{"formula": "α-Ga2O3 (R-3c) with Nb on 1.56% of the Ga sites (6.5×10²⁰ cm⁻³)", "case": "periodic array of neutral dopants, at the undoped r2SCAN lattice, no spin-orbit coupling", "xc": "LAK on r²SCAN geometries", "remark": "not checked against measurements; dopant states pin the Fermi level, so the carrier count is an estimate", "centroid of the lowest minority-spin Nb d-derived conduction-band level above the VBM [eV]": 5.80, "lower edge of the lowest minority-spin Nb d band in the conduction band relative to the VBM [eV]": 5.72, "lowest minority-spin Nb d CB resonance, upper edge above E_v [eV]": 5.91, "filling of the lowest minority-spin Nb d level in the conduction band [%]": 0.0, "PDOS weight on Nb of the lowest minority-spin Nb-d conduction-band level [%]": 67}